- ordered BiTe0.5S1.5 in P1, triclinic: GW (G0W0 from HSE06) calculated band gap 1.22 eV
- InAl2P3 in I-4m2, tetragonal: DSH calculated smallest direct gap 2.674 eV
- CuAg2C3N3SeS2 in Cm: SevenNet-0 (machine-learned potential) bulk modulus 22 GPa
- In2TlAl2Sb5 in Imm2, orthorhombic, at 3 GPa: r²SCAN+D3(BJ) volume 30.9 Å³ per atom
- As5P3 in P1, triclinic: vdW-DF2 calculated band gap 0.39 eV
- Ca3Zn in P-6m2, hexagonal: r²SCAN volume 36.1 Å³ per atom
- MgNi2Al in P4/mmm, tetragonal: PET-OMAD-S (machine-learned potential) bulk modulus 126 GPa
- Li3IrO4 in Cmmm, orthorhombic: OFR2 (remark: not the ground state) volume 9.0 Å³ per atom